Task: estimate the PBEsol+DMFT result for Mn substituting for Ni (site 2 of 3) in IrCo10Ni3 in P3m1 (11.1% Mn).
Answer: largest persistent d-electron local moment in the paramagnet 2.624 μB and largest instantaneous d-shell moment m_inst 3.088 μB

Q: What does DFT (PBEsol) give for a neutral As vacancy in PtPd8As2 in P-1 (33-atom cell, from the pure elements)?
A: The E_form is 2.18 eV.

Q: What does vdW-DF2 give for Zr2Ni4InGa in P-3m1 (remark: doubtful: it includes the strain energy of another functional's geometry)?
A: The formation energy per atom is -0.34 eV atom⁻¹.

Task: estimate the HISS result for the (100) surface of Zr2AuC in Cmcm (4.9 Å film).
Answer: electronic density of states near the Fermi level (within about 0.2 eV) 0.387 states/eV per atom

Task: estimate the r2SCAN+rVV10 result for Ni2Co2Fe in I4mm.
Answer: electronic density of states near the Fermi level (within about 0.4 eV) 0.848 states/eV per atom, spin polarization P close to the Fermi level -66.21 % and maximum atom-resolved spin moment 2.917 μB

Task: estimate the r2SCAN meta-GGA result for Sn2RbKS2O in C2/m (remark: doubtful: the cell and its end members may not have kept one structure).
Answer: alloy formation enthalpy from the R-3m parent compounds KRbSn2O3 and KRbSn2S3 -4.018 meV atom⁻¹

Q: What does r2SCAN meta-GGA give for Cu5PdBaP2 in P4/mmm?
A: The electronic density of states near the Fermi level (within about 0.4 eV) is 0.326 states/eV per atom.

Task: estimate the BLYP result for the (110) face of Al4NiIr2Ru in P4mm (10.5 Å thin film).
Answer: electronic density of states near the Fermi level (within about 0.2 eV) 0.400 states/eV per atom